Calculated properties

trigonal N4 Ta2 V1 W1 (space group #156), ε_biax = -3.6% in the (0001) plane, all other strains zero by DFT (r2SCAN) => calculated band gap 0.00 eV
tetragonal Cu1 F2 Na1 Pb2 S2 (space group #115) by HSE12 => calculated smallest direct gap 2.527 eV
orthorhombic Cu2 Lu1 Mg1 (space group #63) by r²SCAN-L (remark: doubtful: it includes the strain energy of another functional's geometry) => heat of formation -0.14 eV per atom
tetragonal Co1 Mn1 Se2 (space group #115) by DFT (LDA) (remark: doubtful) => calculated band gap 0.00 eV
MgAg2MoSe4 (space group I-4) by PBEsol+SOC (remark: not the ground state) => maximum atom-resolved spin moment 1.450 μB, largest magnitude of the atomic orbital moment μL 0.050 μB
cubic Ag1 Mg1 Pd2 (space group #225) by MACE-MPA-0 (machine-learned potential) => B0 102 GPa
tetragonal Ag2 Co2 Ru1 (space group #107) by hybrid DFT (HSE06) => DOS near EF (about ±0.2 eV) 0.262 states/eV per atom, spin polarization near EF -9.76 %, maximum atom-resolved spin moment 2.106 μB
NiCo2S4 (space group Fd-3m) by DFT (LDA) => calculated band gap 0.00 eV [observed: band gap = 0 eV (spinel, metallic, no gap)]
AgCu (space group P4/mmm), +1% uniaxial strain along [100] by DFT (r2SCAN) => DOS near EF (about ±0.2 eV) 0.273 states/eV per atom, strain energy per atom 0.477 meV/atom, σ (uniaxial, tension positive) 0.948 GPa
Y3Co7Pt2 (space group R-3m) by hybrid DFT (HSE06) => net magnetic moment μ 1.00 μB/atom
orthorhombic C1 Mo3 N2 Nb1 (space group #44) by PET-OMat-S (machine-learned potential) => B0 300 GPa
tetragonal Rh2 Ru1 Ti3 (space group #123) by DFT (LDA) => heat of formation -0.74 eV per atom
TiSn2VSe3S5 (space group Pm) by r²SCAN+D3(BJ) => DOS near EF (about ±0.4 eV) 0.372 states/eV per atom, spin polarization near EF 42.04 %, maximum atom-resolved spin moment 1.452 μB
monoclinic Cs1 I5 Mg2 (space group #5) by HSE12+SOC (remark: without LO-TO splitting) => highest-frequency Γ mode without LO–TO splitting 297 1/cm
monoclinic Ir1 Mn2 O4 (space group #10) by DFT-PBEsol => mean atomic volume 10.8 A^3/atom
Sb2B2P3As (space group P3m1), on the lattice of Al2B2P3As by DFT-PBEsol => calculated band gap 0.00 eV